Q: What does HSE06 hybrid DFT give for a (110) slab of NiAl5 (~8 Å thick)?
A: The electronic density of states near the Fermi level (within about 0.2 eV) is 0.351 states/eV per atom.

Task: estimate the r2SCAN meta-GGA result for the (001) cubic V2Al3 surface (P4_132, No. 213) (6.6 Å thick film).
Answer: electronic density of states near the Fermi level (within about 0.2 eV) 0.869 states/eV per atom

Task: estimate the OFR2 result for tetragonal Hf2TiRh3 (P4/mmm, No. 123).
Answer: electronic density of states near the Fermi level (within about 0.2 eV) 0.970 states/eV per atom

Task: estimate the rVV10 result for a two-dimensional (2D) nanosheet of monoclinic TiSn3S2Se6 (Cm, No. 8) (2-layer slab).
Answer: electronic density of states near the Fermi level (within about 0.2 eV) 0.171 states/eV per atom